DFT results

DFT (PBEsol) predicts that Al₂La₂Ca (Cmmm) has a unit-cell edge length a of 4.303 Å, a cell parameter along the b axis of 16.16 Å, a unit cell dimension c of 4.430 Å, a mass per unit volume of 4.008 g/cm3 and an average distance from each atom to its closest neighbor of 2.999 Å.